Compound & System & Functional & Remark & Shortest O–Cu bond [Å] & Maximum bond distance r_max(O–Cu) [Å] & d(O–Si_ads) [Å] \\
\hline
bare (111) face of Cu2O & surface O atom (bonded to 3 Cu, and to Si of the adsorbate; 0.1 Å above the adsorbate-free surface's top heavy atom) beside reacted SiCl4 (split into Cl3Si (on Cu and O) and Cl (on Cu)), coverage 0.81 per nm² & r2SCAN+rVV10 & another termination may be more stable; the surface is metastable, as it has a lower form; includes a rearrangement of the slab; other products may be lower & 1.95 & 2.05 & 1.61 \\